Simulation summary

Q: What does GW (G₀W₀@r²SCAN) give for BiSbGeO5 (space group Cm)?
A: The calculated band gap is 3.76 eV.